Simulation summary

Formula, Symmetry, Theory, Result
CsF6HgY, Imma, DFT (r2SCAN), mean Bader basin volume V_Bader of Cs 41.5 Å3; mean Bader basin volume V_Bader of Y 12.3 Å3; mean Bader basin volume V_Bader of Hg 19.0 Å3; mean Bader basin volume V_Bader of F 17.8 Å3
S8V7, C2, DFT (r2SCAN), mean Bader basin volume V_Bader of V 10.1 Å3; mean Bader basin volume V_Bader of S 21.4 Å3
CoPd3Te8, C2/m, r2SCAN+rVV10, mean Bader basin volume V_Bader of Co 12.3 Å3; mean Bader basin volume V_Bader of Pd 18.3 Å3; mean Bader basin volume V_Bader of Te 27.6 Å3
RhTaO4, P2/c, DFT (r2SCAN), mean Bader basin volume V_Bader of Rh 11.7 Å3; mean Bader basin volume V_Bader of Ta 9.2 Å3; mean Bader basin volume V_Bader of O 11.3 Å3